| compound | case | functional | remark | result |
|---|---|---|---|---|
| reaction of AlH(CH3)2 with H2O2 to form AlH(CH3)(OOH) and CH4 in the gas phase | - | r²SCAN-D4//ωB97X-D3(BJ) | the same calculation in ωB97M-V missed its lab check on activation energies | activation enthalpy at 298 K (from separated reactants, singlet path) -29.3 kJ/mol |
| reaction of W(NH2)F5 with NH3 to form W(NH2)2F4 and HF in the gas phase | - | PW6B95-D3(BJ)//ωB97X-D3(BJ) (ωB97X-V for some structures) | the same calculation in ωB97M-V missed its lab check on activation energies | activation enthalpy at 298 K (from separated reactants, singlet path) 59.6 kJ/mol |
| gas-phase ligand exchange Ta((CH3)3CN)(N(CH3)2)3 + Al(CH3)3 → Ta((CH3)3CN)(N(CH3)2)2(CH3) + Al(N(CH3)2)(CH3)2 | - | PW6B95-D3(BJ)//ωB97X-D3(BJ) | not checked against measurements; the saddle lies below the separated products | activation enthalpy at 298 K (from separated reactants, singlet path) -38.6 kJ/mol |
| gas-phase ligand exchange Rh(Me-amd)(CO)2 + Zn(C2H5)2 → Rh(C2H5)(CO)2 + Zn(Me-amd)(C2H5) | Me-amd: N,N'-dimethylacetamidinate | PW6B95-D3(BJ)//ωB97X-D3(BJ) | not checked against measurements; the saddle lies below the separated products | activation enthalpy at 298 K (from separated reactants, singlet path) -2.1 kJ/mol |
| gas-phase abstraction channel Ni(dmap)2 + CH3 → Ni(CH3N(CH2)CH2CH(CH3)O)(dmap) + CH4 | dmap: 1-dimethylamino-2-propoxide | r²SCAN-D4//ωB97X-D3(BJ) | the same calculation in ωB97M-V missed its lab check on activation energies; spin-contaminated | activation enthalpy at 298 K (from separated reactants, doublet path) 25.8 kJ/mol |
| TiH2F2 + SiH4 → TiH3F + SiH3F (gas-phase ligand exchange) | - | PBE0-D3(BJ)//ωB97X-D3(BJ) | not checked against measurements; the saddle lies below the separated products | activation enthalpy at 298 K (from separated reactants, singlet path) 78.7 kJ/mol |
| the gas-phase reaction MoCp2 + Si(OH)(OSiH3)3 → MoH(OSi(OSiH3)3)Cp2 | second reactant: a molecular model of a lone silanol; surface modeled: silica | PBE0-D3(BJ)//ωB97X-D3(BJ) | not checked against measurements | activation enthalpy at 298 K (from separated reactants, triplet path) 64.2 kJ/mol |
| gas-phase silylation MoH2(EtCp)2 + SiH4 → MoH(EtCp)2(SiH3) + H2 | - | ωB97M-V//ωB97X-D3(BJ) | not checked against measurements | activation enthalpy at 298 K (from separated reactants, singlet path) 201.0 kJ/mol |
| protonolysis reaction RuF5 + (CH3)2NNH2 → Ru(CH3N(CH3)NH)F4 + HF in the gas phase | - | PW6B95-D3(BJ)//ωB97X-D3(BJ) | the same calculation in ωB97M-V missed its lab check on activation energies | activation enthalpy at 298 K (from separated reactants, quartet path) -150.0 kJ/mol |
| reaction of RhCl(CO)2 with CH3CH2OH to form Rh(CH3CH2O)(CO)2 and HCl in the gas phase | - | PBE0-D3(BJ)//ωB97X-D3(BJ) | the same calculation in ωB97M-V missed its lab check on activation energies; the saddle lies below the separated products | activation enthalpy at 298 K (from separated reactants, singlet path) 26.4 kJ/mol |
| gas-phase protolysis Ti(N(CH3)2)4 + (CH3)2NNH2 → Ti(CH3N(CH3)NH)(N(CH3)2)3 + HN(CH3)2 | - | PW6B95-D3(BJ)//ωB97X-D3(BJ) | the same calculation in ωB97M-V missed its lab check on activation energies | activation enthalpy at 298 K (from separated reactants, singlet path) 32.3 kJ/mol |
| gas-phase abstraction Sc(Me-amd)Cp2 + CH3 → Sc(CH3NC(CH3)NCH2)Cp2 + CH4 | Me-amd: N,N'-dimethylacetamidinate | ωB97M-V//ωB97X-D3(BJ) | this method missed its lab check on activation energies | activation enthalpy at 298 K (from separated reactants, doublet path) 29.1 kJ/mol |
| the gas-phase oxidative addition Rh(hfac)(CO)2 + Si2H6 → Rh(SiH3)2(hfac)(CO)2 | hfac: hexafluoroacetylacetonate | PW6B95-D3(BJ)//ωB97X-D3(BJ) | the same calculation in ωB97M-V missed its lab check on activation energies | activation enthalpy at 298 K (from separated reactants, singlet path) 66.7 kJ/mol |
| the gas-phase protolysis Nb(NH2)Cl4 + NH3 → Nb(NH2)2Cl3 + HCl | - | PW6B95-D3(BJ)//ωB97X-D3(BJ) | the same calculation in ωB97M-V missed its lab check on activation energies; a lower saddle may exist | activation enthalpy at 298 K (from separated reactants, singlet path) 52.6 kJ/mol |
| gas-phase abstraction Pt(MeCp)(CH3)3 + CF3 → Pt(MeCp)(CH2)(CH3)2 + CHF3 | - | r²SCAN-D4//ωB97X-D3(BJ) | the same calculation in ωB97M-V missed its lab check on activation energies | activation enthalpy at 298 K (from separated reactants, doublet path) 2.0 kJ/mol |
| the gas-phase protolysis MoO2(OH)Br + H2O → MoO2(OH)2 + HBr | - | PW6B95-D3(BJ)//ωB97X-D3(BJ) | the same calculation in ωB97M-V missed its lab check on activation energies | activation enthalpy at 298 K (from separated reactants, singlet path) 48.7 kJ/mol |
| the gas-phase protolysis Al(N(CH3)2)3 + N2H4 → Al(N(CH3)2)2(NH2NH) + HN(CH3)2 | - | PBE0-D3(BJ)//ωB97X-D3(BJ) | the same calculation in ωB97M-V missed its lab check on activation energies; the saddle lies below the separated products; a lower saddle may exist | activation enthalpy at 298 K (from separated reactants, singlet path) -35.9 kJ/mol |
| the gas-phase protolysis Ti(CH3)2Cp2 + CH3OH → Ti(CH3O)(CH3)Cp2 + CH4 | - | PW6B95-D3(BJ)//ωB97X-D3(BJ) | the same calculation in ωB97M-V missed its lab check on activation energies | activation enthalpy at 298 K (from separated reactants, singlet path) 58.6 kJ/mol |
| reaction of HfH(CH3O)3 with H2 to form HfH2(CH3O)2 and CH3OH in the gas phase | - | r²SCAN-D4//ωB97X-D3(BJ) | the same calculation in ωB97M-V missed its lab check on activation energies; the saddle lies below the separated products | activation enthalpy at 298 K (from separated reactants, singlet path) 124.3 kJ/mol |
| gas-phase abstraction Mo((CH3)3CN)2(N(CH3)2)2 + CH3 → Mo(CH3C(CH2)(CH3)N)((CH3)3CN)(N(CH3)2)2 + CH4 | - | r²SCAN-D4//ωB97X-D3(BJ) | the same calculation in ωB97M-V missed its lab check on activation energies | activation enthalpy at 298 K (from separated reactants, doublet path) 34.7 kJ/mol |
| gas-phase reaction CoCp2 + SiF(OSiH3)3 → CoCpF + Si(OSiH3)3(cyclo[CHCHCHCHCH]) | second reactant: a molecular model of a fluoride; surface modeled: silica | r²SCAN-D4//ωB97X-D3(BJ) | not checked against measurements; the saddle lies below the separated products; spin-contaminated | activation enthalpy at 298 K (from separated reactants, doublet path) 155.4 kJ/mol |
| homogeneous gas-phase step Ir(Me-amd)(CO)2 + O ⟶ Ir(CH3NC(CH2)NCH3)(CO)2 + OH, with Me-amd = N,N'-dimethylacetamidinate | Me-amd: N,N'-dimethylacetamidinate | ωB97M-V//ωB97X-D3(BJ) | this method missed its lab check on activation energies | activation enthalpy at 298 K (from separated reactants, triplet path) -24.4 kJ/mol |
| reaction of SnH3(CH3) with H2 to form SnH4 and CH4 in the gas phase | - | CCSD(T)//ωB97X-D3(BJ) | the same calculation in ωB97M-V missed its lab check on activation energies; its basis overbinds saddles with such heavy atoms, so the barrier is probably too low | activation enthalpy at 298 K (from separated reactants, singlet path) 295.1 kJ/mol |
| the gas-phase silylation Co(tmeda)Cl2 + SiH2Cl2 → Co(SiHCl2)(tmeda)Cl + HCl | tmeda: tetramethylethylenediamine | PW6B95-D3(BJ)//ωB97X-D3(BJ) | not checked against measurements | activation enthalpy at 298 K (from separated reactants, quartet path) 131.3 kJ/mol |